Σ5(310) boundary in iron decorated with boron and titanium; PBE; ΔE_seg -1.57 eV per solute; embrittlement energy -0.704 eV per solute; grain boundary expansion 0.946 Å